Calculated properties

Pt3S4SeTe, neutral selenium on the sulfur site (site 2 of 2) in a sheet, 36-atom cell, from the pure elements by DFT (PBEsol) -> E_form 0.2 eV